Computed values

According to DFT (PBEsol), RuCo2NiSi8 [R3m] (-4.5% uniaxial strain along [11-20]) has an average DOS within approximately ±0.4 eV of the Fermi level of 0.312 states/eV per atom, an E(ε) − E(0) of 11.62 meV/atom and a uniaxial tensile stress (negative in compression) of -5.899 GPa.
According to DFT (PBEsol), scandium aluminum nitride (ScAlN2) [P4/mmm] has an average volume per atom of 9.9 Å^3/atom.
At the DFT (PBEsol) level, TlBiSe2 (thallium bismuth diselenide) [R-3m] (biaxial ε∥ = -1%, (0001) plane) shows a computed band gap Eg of 0.00 eV.
At the DFT (PBEsol) level, the Hf-Ni-Cu compound Hf2NiCu [Amm2] (biaxial ε∥ = +1%, (001) plane) shows an average volume per atom of 16.3 Å^3/atom.
At the GFN1-xTB (tight binding) level, indium gallium oxide (InGa3O6) [Cm] shows an average volume per atom of 12.5 Å^3/atom.
According to DFT (PBE), barium calcium vanadium oxide (BaCaVO4) [I4mm] (biaxial ε∥ = -1.5%, (100) plane) has a degree of spin polarisation around EF of 85.28 % and a maximum atom-resolved spin moment of 0.888 Bohr magnetons.
At the revTPSS level, FeCo3 [Cmmm] (-1.2% biaxial strain in the (001) plane) shows a magnetic moment per atom of 1.86 μB/atom.
At the DFT-LDA level, AlSb (aluminium antimonide) [F-43m] (biaxial ε∥ = +1.5%, (001) plane) shows a lowest zone-centre optic mode frequency (negative when imaginary) of 309.1 cm-1 and an ε∞ (isotropic average) of 12.07. Measurements on unstrained AlSb (F-43m) find an electronic permittivity of 10.2 (optical dielectric constant).
At the AM05 level, Zn2SSe [P63mc] shows a computed lowest direct bandgap of 1.548 eV.
At the DFT (PBE) level, Zn5S3Se2 [Cm] shows a me* of 0.13 m_0.
According to PBE+U, Gd2ZnTiO6 [P21/c] has a magnetic moment per atom of 1.40 μB/atom.
At the DFT (PBEsol) level, lead germanide (Pb3Ge5) [P3m1] shows an average volume per atom of 28.2 Å^3/atom.
According to DFT (PBEsol), PtNi3Al4 [R3] has an average DOS within approximately ±0.2 eV of the Fermi level of 0.255 states/eV per atom.
According to DFT (PBE), the Ba-Ni-Sn compound Ba3Ni4Sn8 [C2/m] has a cell parameter a of 17.56 Å, a b lattice parameter of 6.689 Å, a lattice parameter c of 6.458 Å and a β (conventional cell) of 97.60 degrees.
At the MACE-MPA-0 (machine-learned potential) level, Ag7CuNi4Sn4 [Pm] (+2% biaxial strain in the (010) plane) shows an average volume per atom of 17.2 Å^3/atom.
At the HSE06@PBE level, ZrHfO4 [P-4m2] shows a computed band gap Eg of 6.27 eV.
According to DFT (PBEsol), GaAlN2 [P3m1] (+2.4% biaxial strain in the (0001) plane, other dimensions held) has a mean nearest-neighbour (NN) spacing of 1.937 Å, a shortest center-to-vertex distance in the Al coordination polyhedron of 1.914 Å and a maximum first-shell bond length around aluminum of 1.945 Å.
According to rVV10, an isolated sheet of Hf4SeS7 has a computed lowest direct bandgap of 1.141 eV.
At the DFT (PBEsol) level, BaSrHfZrO6 [F-43m] shows a computed band gap Eg of 3.37 eV.
According to PBE+D3(BJ), Re2SSeTe2 [P3m1] has an average volume per atom of 20.5 Å^3/atom.
According to DFT (PBE), BeO (beryllium monoxide) [P42/mnm] (biaxial ε∥ = -2%, (001) plane) has an E(ε) − E(0) of 7.494 meV/atom and a mean in-plane stress σ∥ (positive = tensile) of -8.323 GPa.
According to LDA+U, rhombohedral potassium metaniobate [R3m] has a me* of 0.63 m_0.
According to r2SCAN meta-GGA, In2PAs [Pmn21] has a computed lowest direct bandgap of 0.501 eV.
At the DFT-LDA level, AgInAsCl [P3m1] (biaxial ε∥ = +1%, (0001) plane) shows a computed band gap Eg of 0.20 eV.